Calculated properties

Be5Si2N6 [C2, monoclinic] by HSE06 => calculated bandgap 4.14 eV